First-principles data

With MACE-MPA-0 (machine-learned potential), we obtain for Au2 Bi1 O4 Sc1 (No. 164) a wavenumber of the lowest-lying optical phonon at the Brillouin zone centre (negative if imaginary) of 34.69 cm^-1.

Calculations on Al2 La1 O6 Y1 (No. 123) (at 10 GPa) with MACE-MPA-0+D3(BJ) (machine-learned potential) yield a volume per atom of 10.0 A^3/atom.